{"formula": "monoclinic hafnium(IV) oxide", "case": "substitutional phosphorus on the oxygen site, O site with Hf coordination number 3 and average bond distance 2.08 Å, supercell moment 1 μB for charge +6, 0 μB for charge +5, metastable atomic arrangement for charge +5", "xc": "DD-r²SCAN", "remark": "it has rearranged away from the named sites; one charge is never the lowest (negative U); an unsure charge correction; such values missed their lab check", "relaxation energy (charge +6, from the geometry of charge +5) [eV]": 2.24, "relaxation energy (charge +5, from the geometry of charge +6) [eV]": 2.30}
{"formula": "4H-carborundum", "case": "silver at an interstitial site, spin magnetic moments of 1 and 0 μB in charge states 0 and -1, respectively, metastable in charge state 0", "xc": "DD-r²SCAN", "remark": "one charge is never the lowest (negative U); such values missed their lab check", "relaxation energy (charge 0, from the geometry of charge -1) [eV]": 0.46, "Huang Rhys factor (charge 0, from the geometry of charge -1)": 7.6, "effective phonon energy (charge 0, along the 0/-1 configuration coordinate) [meV]": 55, "relaxation energy (charge -1, from the geometry of charge 0) [eV]": 0.43, "Huang Rhys factor (charge -1, from the geometry of charge 0)": 6.8, "effective phonon energy (charge -1, along the 0/-1 configuration coordinate) [meV]": 56}
{"formula": "indium gallium zinc oxide", "sg": "P2/m, monoclinic", "case": "substitutional sulfur on the oxygen site, cations ordered, O site, first shell of 1 Ga + 3 In with mean distance 2.15 Å, m_tot = 0 μB at q = +6 and 1 μB at q = +5, metastable (not lowest-energy) state at q = +6", "xc": "HSE06", "remark": "it has rearranged away from the named sites; the same atoms are lower as another defect; one charge is never the lowest (negative U); an unsure charge correction; from an extrapolated curve; such values missed their lab check", "relaxation energy (charge +5, from the geometry of charge +6) [eV]": 1.77, "Huang Rhys factor (charge +5, from the geometry of charge +6)": 62}
{"formula": "α-quartz silicon(IV) oxide", "case": "substitutional tellurium on the oxygen site, spin magnetic moments of 2 and 1 μB in charge states +2 and +1, respectively, metastable in charge state +2", "xc": "HSE06", "remark": "such values missed their lab check", "relaxation energy (charge +2, from the geometry of charge +1) [eV]": 2.25, "relaxation energy (charge +1, from the geometry of charge +2) [eV]": 1.69}
{"formula": "2H-aluminium nitride", "case": "carbon at an interstitial site, spin magnetic moments of 1 and 0 μB in charge states -1 and -2, respectively, metastable in charge state -2", "xc": "HISS", "remark": "such values missed their lab check", "relaxation energy (charge -1, from the geometry of charge -2) [eV]": 1.11, "Huang Rhys factor (charge -1, from the geometry of charge -2)": 30, "effective phonon energy (charge -1, along the -1/-2 configuration coordinate) [meV]": 32, "relaxation energy (charge -2, from the geometry of charge -1) [eV]": 1.19, "Huang Rhys factor (charge -2, from the geometry of charge -1)": 18, "effective phonon energy (charge -2, along the -1/-2 configuration coordinate) [meV]": 59}
{"formula": "β-Si3N4", "sg": "P63/m", "case": "Si on N's site next to a vacancy of N, on the N site with 3 Si neighbours at a mean 1.73 Å and the N site with 3 Si neighbours at a mean 1.74 Å, net spin 1 μB at charge +1 and 0 μB at charge 0, in a metastable form at charge 0", "xc": "DD-r²SCAN", "remark": "such values missed their lab check", "relaxation energy (charge +1, from the geometry of charge 0) [eV]": 0.98, "Huang Rhys factor (charge +1, from the geometry of charge 0)": 17, "effective phonon energy (charge +1, along the +1/0 configuration coordinate) [meV]": 50, "relaxation energy (charge 0, from the geometry of charge +1) [eV]": 1.01, "Huang Rhys factor (charge 0, from the geometry of charge +1)": 17, "effective phonon energy (charge 0, along the +1/0 configuration coordinate) [meV]": 54}
{"formula": "β-gallium sesquioxide", "sg": "C2/m, monoclinic", "case": "substitutional nickel on the gallium site, Ga site with O coordination number 6 and average bond distance 2.00 Å, supercell moment 0 μB for charge +1, 1 μB for charge 0", "xc": "DD-r²SCAN", "remark": "a lower electronic state was found; such values missed their lab check", "relaxation energy (charge +1, from the geometry of charge 0) [eV]": 1.10, "Huang Rhys factor (charge +1, from the geometry of charge 0)": 21, "effective phonon energy (charge +1, along the +1/0 configuration coordinate) [meV]": 47, "relaxation energy (charge 0, from the geometry of charge +1) [eV]": 1.12, "Huang Rhys factor (charge 0, from the geometry of charge +1)": 23, "effective phonon energy (charge 0, along the +1/0 configuration coordinate) [meV]": 42}
{"formula": "hexagonal gallium mononitride", "case": "boron–vacancy complex (B_Ga–Va_Ga), overall spin moment 1 μB when the defect charge is -2, 0 μB when it is -3", "xc": "HISS", "remark": "such values missed their lab check", "relaxation energy (charge -2, from the geometry of charge -3) [eV]": 0.80, "Huang Rhys factor (charge -2, from the geometry of charge -3)": 16, "effective phonon energy (charge -2, along the -2/-3 configuration coordinate) [meV]": 45, "relaxation energy (charge -3, from the geometry of charge -2) [eV]": 0.83, "Huang Rhys factor (charge -3, from the geometry of charge -2)": 16, "effective phonon energy (charge -3, along the -2/-3 configuration coordinate) [meV]": 49}
{"formula": "diamond cubic elemental silicon", "sg": "Fd-3m, cubic", "case": "germanium at an interstitial site, overall spin moment 0 μB when the defect charge is +2, 1 μB when it is +1", "xc": "HISS", "remark": "one charge is never the lowest (negative U); such values missed their lab check", "relaxation energy (charge +2, from the geometry of charge +1) [eV]": 0.32, "Huang Rhys factor (charge +2, from the geometry of charge +1)": 23, "effective phonon energy (charge +2, along the +2/+1 configuration coordinate) [meV]": 14, "effective phonon energy (charge +1, along the +2/+1 configuration coordinate) [meV]": 12, "emission width at 0 K (hole capture at charge +1) [eV]": 0.17}
{"formula": "sapphire (aluminum(III) oxide)", "case": "substitutional iridium on the aluminum site, overall spin moment 1 μB when the defect charge is +1, 0 μB when it is 0", "xc": "HSE06", "remark": "such values missed their lab check", "relaxation energy (charge +1, from the geometry of charge 0) [eV]": 0.99, "Huang Rhys factor (charge +1, from the geometry of charge 0)": 11, "effective phonon energy (charge +1, along the +1/0 configuration coordinate) [meV]": 80, "relaxation energy (charge 0, from the geometry of charge +1) [eV]": 1.00, "Huang Rhys factor (charge 0, from the geometry of charge +1)": 11, "effective phonon energy (charge 0, along the +1/0 configuration coordinate) [meV]": 80}
{"formula": "monoclinic ZrO2", "sg": "P21/c", "case": "Mo on Zr's site, net spin 2 μB at charge 0 and 3 μB at charge -1", "xc": "r2SCAN", "remark": "such values missed their lab check", "relaxation energy (charge 0, from the geometry of charge -1) [eV]": 1.19, "Huang Rhys factor (charge 0, from the geometry of charge -1)": 28, "effective phonon energy (charge 0, along the 0/-1 configuration coordinate) [meV]": 37, "effective phonon energy (charge -1, along the 0/-1 configuration coordinate) [meV]": 29}
{"formula": "hafnium(IV) silicate", "sg": "I41/amd, tetragonal", "case": "substitutional phosphorus on the silicon site, overall spin moment 1 μB when the defect charge is -2, 0 μB when it is -3", "xc": "HISS", "remark": "one charge is never the lowest (negative U); it has rearranged away from the named sites; such values missed their lab check", "relaxation energy (charge -2, from the geometry of charge -3) [eV]": 2.34, "relaxation energy (charge -3, from the geometry of charge -2) [eV]": 2.26}
{"formula": "hexagonal lanthanum sesquioxide", "case": "vacant lanthanum site, spin magnetic moments of 0 and 1 μB in charge states -1 and -2, respectively, metastable in charge state -2", "xc": "r2SCAN", "remark": "one charge is never the lowest (negative U); such values missed their lab check", "relaxation energy (charge -2, from the geometry of charge -1) [eV]": 3.31}
{"formula": "2H-molybdenum(IV) selenide", "sg": "P63/mmc, hexagonal", "case": "substitutional silicon on the selenium site", "xc": "HSE06", "remark": "unreliable, as a larger cell changes the relaxation energy greatly", "relaxation energy (electron capture at charge 0) [eV]": 0.38, "mean phonon energy (electron capture at charge 0) [meV]": 35}